DFT results

LiCaSb in P4/nmm; r²SCAN+rVV10; field gradient Vzz at Ca: 1.33 10²¹ V/m²; asymmetry η of the gradient at Ca: 0.00; frequency of ⁴³Ca's highest NQR line: 0.28 MHz; quadrupole coupling of ⁴³Ca: 1.31 MHz
CaCu2Al3 in P6/mmm; r²SCAN+rVV10; field gradient Vzz at Ca: 1.42 10²¹ V/m²; asymmetry η of the gradient at Ca: 0.00; frequency of ⁴³Ca's highest NQR line: 0.30 MHz; quadrupole coupling of ⁴³Ca: 1.40 MHz
AlCaSiH in No. 156; r²SCAN+rVV10; field gradient Vzz at Ca: 1.09 10²¹ V/m²; asymmetry η of the gradient at Ca: 0.00; frequency of ⁴³Ca's highest NQR line: 0.23 MHz; quadrupole coupling of ⁴³Ca: 1.08 MHz